DFT results

a-SiO2 (4.1 OH/nm²), reaction O-H* + Hf(OtBu)4 → O-Hf(OtBu)3* + tBuOH (Hf(OtBu)4 = tetrakis(tert-butoxo)hafnium) at a full inhibitor layer of (dimethylamino)trimethylsilane (bound by SiMe3(NMe2) + H* → SiC3H9* + C2H7N; 2.8 per nm²), less one molecule per cell,, 1.45 nm² cell | ωB97M-V//r2SCAN+rVV10 (remark: not checked against measurements; one patch of a glass that a learned potential made; the slab has a lower form) | transition-state energy relative to the separated reactants -0.52 eV | Ea from the adsorbed state 0.63 eV | ΔE_rxn (separated reactants → adsorbed products) -1.34 eV | reaction energy including product desorption, relative to the separated reactants -0.57 eV